DFT results

Pb$_{3}$ZrTiRuO$_{9}$ in Amm2, under biaxial strain of +1.2% in the (100) plane; GGA-PBEsol; theoretical band gap 0.00 eV
SrMg2Ta2O8 in R3m, on the lattice of SrMg2V2O8; HSE; theoretical band gap 4.96 eV
LaCrC$_{2}$ in Amm2, at p = 8 GPa; PBEsol+DMFT; theoretical band gap 0.00 eV
Ba$_{2}$BiBr in R$\bar{3}$m; EV93; theoretical band gap 1.22 eV